Q: What does PBEsol give for ZrWN₂ (No. 164) (remark: without LO-TO splitting)?
A: The highest zone-center phonon is 556 cm-1.